DFT results

[DFT (PBEsol)] HfZr (P-6m2), at 4.5 GPa: density of states within about 0.2 eV of the Fermi energy = 0.887 states/eV per atom